Simulation summary

compound  space group  functional  remark  enthalpy of formation [eV per atom]
TiGeO4  Cmmm  PBE  doubtful: it includes the strain energy of another functional's geometry  -2.3
Al2IrTa  I-4m2  MACE-MPA-0 (machine-learned potential)  -  -0.4
HgMg3S2Se2  Cmm2  PBEsol  -  -1.0
AlAuC2O6  R-3  MACE-MPA-0 (machine-learned potential)  doubtful: it relaxed to a cell whose proportions differ from the given one's by over 8%  -1.6